First-principles data

Compound	System	Functional	Remark	log10 of the surface reaction rate constant relative to the adsorbed state, k in s⁻¹, T = 250 °C
a-SiO₂ slab with 4.1 surface OH per nm²	reaction O-H* + MoOF4 → O-MoF4(OH)*, 1.45 nm² cell, gas at 10 Pa	transition-state theory on optB88-vdW//r²SCAN+rVV10	r2SCAN+rVV10 missed its lab check on sticking probabilities; one patch of a glass that a learned potential made; the slab has a lower form; with estimated vibrations	7.1